First-principles data

At the r²SCAN ΔSCF on r²SCAN+rVV10 geometries level, an O atom (in HIOSb; bonded to H and Sb; accepting an H bond from O, donating an H bond to O) of the adsorbed product of the step O-SbI2* + H2O → O-SbI(OH)* + HI (earlier: SbI3 binds at O-H and loses I as HI) on OH-terminated α-cristobalite SiO2(101) bearing 4.9 single Si–OH groups per square nanometer (surface coverage 0.61 nm⁻²) (remark: its lab check passed, but had no case like this; the product may have lower forms; less sure, as electrons probably drifted into a level that the hole pulls down) shows an O 1s binding energy (referenced to the vacuum level of the adsorbate-free surface, calibrated to one measured line) of 537.70 eV, an O 1s core-level shift with respect to the substrate line of -0.28 eV and a relaxation contribution to the O 1s chemical shift with respect to the substrate peak of -0.50 eV.
According to PBEsol ΔSCF on r²SCAN+rVV10 geometries, an O atom (in C3H5O2; bonded to C, and to Hf of the surface; one of 2 alike) of reacted EtCOOH (split into C3H5O2 (on Hf) and H (on O)) on clean (-111)-oriented monoclinic HfO2 surface (surface coverage 0.76 nm⁻²) (remark: its lab check passed, but had no case like this; other products may be lower) has an O 1s binding energy (referenced to the vacuum level of the adsorbate-free surface, calibrated to one measured line) of 537.22 eV and an O 1s core-level shift with respect to the substrate line of 1.56 eV.